compound & case & method & remark & result \\
\hline
clean W(110) & HfCl4 adsorbed on a full inhibitor layer of C6H6 (bound by C6H6 → C6H5* + ½ H2; 2.7 per nm²), 1.48 nm² cell, gas at 10 Pa & transition-state theory on r²SCAN+rVV10 & not checked against measurements; with estimated vibrations & log10 θ$_{mol}$,eq (fractional, non-reactive) at 250 °C -8.2 \\
fluorine-terminated TiN(111) with fluorine on every site that the next nitrogen layer would occupy & H2 adsorbed, 0.93 nm² cell, gas at 10 Pa & transition-state theory on r²SCAN+rVV10 & not checked against measurements & log10 θ$_{mol}$,eq (fractional, non-reactive) at 250 °C -6.6 \\
amorphous SiO$_2$ with 4.1 OH/nm² & Mo(CO)6 adsorbed on a full inhibitor layer of butylphosphonic acid (bound by BuPO3H2 + OH* → PC4H10O3* + H2O; 3.4 per nm²), 1.45 nm² cell, gas at 10 Pa & transition-state theory on rev-vdW-DF2//r²SCAN+rVV10 & not checked against measurements; one patch of a glass that a learned potential made; the slab has a lower form; with estimated vibrations & log10 θ$_{mol}$,eq (fractional, non-reactive) at 250 °C -8.1 \\
clean Ru(0001) & triethylaluminium adsorbed on a full inhibitor layer of aniline (bound by aniline → C6H6N* + ½ H2; 1.9 per nm²), less one molecule per cell,, 1.57 nm² cell, gas at 10 Pa & transition-state theory on r²SCAN+rVV10 & not checked against measurements; with estimated vibrations & log10 θ$_{mol}$,eq (fractional, non-reactive) at 250 °C 0.0 \\
a-Si$_3$N$_4$ surface bearing 4.3 NH$_2$ groups and 4.3 NH groups per nm² & (1,3-cyclohexadiene)(p-cymene)ruthenium adsorbed, 1.16 nm² cell, gas at 10 Pa & transition-state theory on optB88-vdW//r²SCAN+rVV10 & not checked against measurements; one patch of a glass that a learned potential made; the slab has a lower form & log10 θ$_{mol}$,eq (fractional, non-reactive) at 250 °C -3.7 \\
amorphous Al$_2$O$_3$ with 7.2 OH/nm² & H2 adsorbed on a full inhibitor layer of pyrrole (bound by pyrrole + OH* → C4H4N* + H2O; 2.7 per nm²), 1.11 nm² cell, gas at 10 Pa & transition-state theory on ωB97M-V//r²SCAN+rVV10 & r2SCAN+rVV10 missed its lab check on layers' densities and losses; one patch of a glass that a learned potential made; the slab has a lower form & log10 θ$_{mol}$,eq (fractional, non-reactive) at 250 °C -7.9 \\
bare Cu(111) & RuO4 adsorbed on a full inhibitor layer of CF3COOH (bound by CF3COOH → C2O2F3* + ½ H2; 6.1 per nm²), 1.48 nm² cell, gas at 10 Pa & transition-state theory on r²SCAN+rVV10 & not checked against measurements; it binds more strongly between the inhibitors; rates may be too high at low temperature; with estimated vibrations & log10 θ$_{mol}$,eq (fractional, non-reactive) at 250 °C -9.7 \\
amorphous HfO2 with 6.7 OH per nm² & HfCl4 adsorbed on a full inhibitor layer of hexanethiol (bound by HexSH + OH* → C6H13S* + H2O; 4.2 per nm²), less one molecule per cell,, 1.19 nm² cell, gas at 10 Pa & transition-state theory on optB88-vdW//r²SCAN+rVV10 & not checked against measurements; one patch of a glass that a learned potential made; with estimated vibrations & log10 θ$_{mol}$,eq (fractional, non-reactive) at 250 °C 0.0 \\
clean Mo(110) & MoCl5 adsorbed on a full inhibitor layer of acetone (bound by acetone → C3H5O* + ½ H2; 4.6 per nm²), less one molecule per cell,, 1.54 nm² cell, gas at 10 Pa & transition-state theory on optB88-vdW//r²SCAN+rVV10 & not checked against measurements; the inhibitors move aside, over an unknown barrier; with estimated vibrations & log10 θ$_{mol}$,eq (fractional, non-reactive) at 400 °C 0.0 \\
amorphous Ta$_2$O$_5$ with 4.7 OH/nm² & MoO2Cl2 adsorbed on a full inhibitor layer of trimethoxy(propyl)silane (bound by Si(nPr)(OMe)3 + H* → SiC5H13O2* + CH4O; 1.6 per nm²), less one molecule per cell,, 1.27 nm² cell, gas at 10 Pa & transition-state theory on ωB97M-V//r²SCAN+rVV10 & not checked against measurements; one patch of a glass that a learned potential made; the slab has a lower form; with estimated vibrations & log10 θ$_{mol}$,eq (fractional, non-reactive) at 400 °C -4.8 \\
bare C54-TiSi2(001) & bis(dimethylamino)dimethylsilane adsorbed, 1.57 nm² cell, gas at 10 Pa & transition-state theory on rev-vdW-DF2//r²SCAN+rVV10 & not checked against measurements; the slab has a lower form & log10 θ$_{mol}$,eq (fractional, non-reactive) at 250 °C -4.5 \\
NiSi(010) (bare, space group Pnma, shortest axis b) & HfCl4 adsorbed on a full inhibitor layer of aniline (bound by aniline → C6H6N* + H*; 2.7 per nm²), less one molecule per cell,, 1.13 nm² cell, gas at 10 Pa & transition-state theory on r²SCAN+rVV10 & not checked against measurements; the slab has a lower form; with estimated vibrations & log10 θ$_{mol}$,eq (fractional, non-reactive) at 250 °C -1.3 \\
clean Co(0001) & HfCl4 adsorbed on a full inhibitor layer of butanal (bound by butanal → C4H7O* + ½ H2; 6.1 per nm²), 1.47 nm² cell, gas at 10 Pa & transition-state theory on rev-vdW-DF2//r²SCAN+rVV10 & not checked against measurements; with estimated vibrations & log10 θ$_{mol}$,eq (fractional, non-reactive) at 250 °C -10.5 \\
hydroxylated monoclinic ZrO2(-111), with 4.5 bridging OH per nm² & HfCl4 adsorbed on a full inhibitor layer of butylphosphonic acid (bound by BuPO3H2 + OH* → PC4H10O3* + H2O; 4.5 per nm²), less one molecule per cell,, 1.33 nm² cell, gas at 10 Pa & transition-state theory on r²SCAN+rVV10 & not checked against measurements; a better pose may have been missed; the reference layer relaxed to a lower form; with estimated vibrations & log10 θ$_{mol}$,eq (fractional, non-reactive) at 250 °C -9.0 \\
Si0.5Ge0.5(100)-(2×1), with one Cl on each dimer atom & Ge2H6 adsorbed, 1.22 nm² cell, gas at 10 Pa & transition-state theory on r²SCAN+rVV10 & not checked against measurements; a lower, reacted state exists; one random arrangement of the alloy & log10 θ$_{mol}$,eq (fractional, non-reactive) at 250 °C -9.8 \\
hydroxylated (0001) surface of wurtzite ZnO with 5.6 bridging OH groups per nm² & (dimethylamino)trimethylsilane adsorbed, 1.08 nm² cell, gas at 10 Pa & transition-state theory on optB88-vdW//r²SCAN+rVV10 & not checked against measurements; includes a rearrangement of the surface; the polar slab has an unscreened field & log10 θ$_{mol}$,eq (fractional, non-reactive) at 250 °C -7.2 \\
amorphous TiO$_2$ with 4.1 OH/nm² & MoO2Cl2 adsorbed on a full inhibitor layer of butanethiol (bound by BuSH + OH* → C4H9S* + H2O; 2.7 per nm²), less one molecule per cell,, 1.46 nm² cell, gas at 10 Pa & transition-state theory on rev-vdW-DF2//r²SCAN+rVV10 & not checked against measurements; one patch of a glass that a learned potential made; with estimated vibrations & log10 θ$_{mol}$,eq (fractional, non-reactive) at 400 °C -4.4 \\
AlN(0001) with 3/4 ML NH$_2$ and 1/4 ML NH$_3$ on the top-layer Al atoms & Mo(C6H6)2 adsorbed, 1.00 nm² cell, gas at 10 Pa & transition-state theory on HSE06-D3(BJ)//r²SCAN+rVV10 & not checked against measurements; a structure isn't fully relaxed; the polar slab has an unscreened field & log10 θ$_{mol}$,eq (fractional, non-reactive) at 250 °C -7.3 \\